First-principles data

Task: estimate the DD-PBE0 result for an O vacancy holding two H in amorphous In-Zn oxide (In:Zn = 1:3) (remark: a learned potential made the glass; not checked against measurements; in r2SCAN it would probably ionise first at some sites; a larger cell would probably lower r2SCAN's barrier at some sites).
Answer: RMS deviation from the site average of the lowest one-jump barrier in charge state 0, from two M–H to one M–H and one OH (M = metal) 0.32 eV

Q: What does ωB97M-V//r2SCAN+rVV10 give for the reaction [C5H7O2]* + MoO2Cl2 → Cl* + [C5H7O2]MoO2Cl* at a full inhibitor layer of acetylacetone (enol) (bound by Hacac + OH* → C5H7O2* + H2O; 3.0 per nm²) on hydroxylated monoclinic ZrO2 (-111) surface with a bridging OH density of 4.5 nm⁻² (1.33 nm² supercell) (remark: not checked against measurements; an unconfirmed saddle)?
A: The ETS relative to the separated reactants is 0.17 eV and the ΔE‡ (from the adsorbed state) is 1.11 eV.

Task: estimate the LAK on r2SCAN geometries result for a Ga atom (bonded to 4 O; 3.46 Å from the defect) at an O vacancy holding one H (charge -1; as H on metal; the missing O was bonded to 2 In and 1 Ga; nearest metals In at 1.6 Å, In at 2.0 Å, In at 2.9 Å, In at 3.5 Å and Ga at 3.5 Å) in InGaZnO4 in a low-density amorphous state at 5.24 g/cm³ (remark: such values missed their lab check; a learned potential made the glass; metals trap two of the electrons, and in HSE06 such forms are almost never as stable as charge +1).
Answer: ⁷¹Ga quadrupole coupling C_Q (eQV_zz/h) 16.1 MHz

Q: What does ωB97M-V//ωB97X-D3(BJ) give for the formation of IrCl(CO)2 and SiH2ClOC(CH3)(CHC(CH3)(O)) from Ir(acac)(CO)2 and SiH2Cl2 via gas-phase ligand exchange (acac: acetylacetonate)?
A: The Eckart tunnelling factor κ at 100 °C for the highest TS is 1, the Eckart tunnelling factor κ at 200 °C for the highest TS is 1, the Eckart tunnelling factor κ at 300 °C for the highest TS is 1 and the Eckart tunnelling factor κ at 400 °C for the highest TS is 1.